{"compound": "tetragonal Fe3MnNiPt(110) slab", "space_group": "P4mm", "system": "5.4 Å slab", "method": "SevenNet-0 (machine-learned potential)", "specific surface energy [J/m^2]": 1.73}
{"compound": "rhombohedral GeNi(11-20) slab", "space_group": "R-3m", "system": "7.0 Å slab", "method": "LDA", "workfunction [eV]": 4.62}
{"compound": "monoclinic GeSi2Sn", "space_group": "Cm", "method": "SevenNet-0 (machine-learned potential)", "formation energy per atom [eV/atom]": 0.07}
{"compound": "NbSi3C4", "space_group": "P3m1", "system": "(11-20) surface, 6.3 Å film", "method": "GGA-PBEsol", "average nearest-neighbour interatomic distance [angstrom]": 1.845, "slab thickness d between the centres of the outermost atoms [angstrom]": 4.982, "separation of the closest pair of atoms [angstrom]": 1.770}
{"compound": "MgTe", "space_group": "F-43m", "system": "(110) surface, 6.9 Å film", "method": "GGA-PBE", "average nearest-neighbour interatomic distance [angstrom]": 2.761, "slab thickness d between the centres of the outermost atoms [angstrom]": 4.914, "separation of the closest pair of atoms [angstrom]": 2.742}
{"compound": "cubic C3Hf4N", "space_group": "Pm-3m", "system": "neutral vacant N site (Va_N), 32-atom simulation cell", "method": "SCAN", "D(E) averaged from about 0.4 eV below to about 0.4 eV above EF [states/eV per atom]": 0.198}
{"compound": "InGa2Al3P6", "space_group": "Cm", "method": "PW91", "remark": "doubtful: it includes the strain energy of another functional's geometry", "formation energy per atom [eV/atom]": -0.51}
{"compound": "monoclinic CoGe(100) slab", "space_group": "C2/m", "system": "5.7 Å slab", "method": "LDA", "remark": "doubtful: it includes the strain energy of another functional's geometry", "specific surface energy [J/m^2]": 2.17}
{"compound": "Ti3Co3Ge2Si", "space_group": "P3", "system": "neutral Ti vacancy, 27-atom cell, from the pure elements", "method": "MACE-MPA-0 (machine-learned potential)", "formation enthalpy [eV]": 2.68}
{"compound": "pseudobrookite-type MgO5Ti2(001) slab", "system": "10.1 Å slab", "method": "LDA", "electron affinity χ [eV]": 4.50}
{"compound": "orthorhombic AuInPdPt", "space_group": "Pmm2", "method": "GGA-PBE", "remark": "without LO-TO splitting", "highest optical phonon frequency at Γ [cm-1]": 165}
{"compound": "Br3Cr", "system": "two-dimensional structure", "method": "HSE", "maximum local spin moment [μ_B]": 3.121}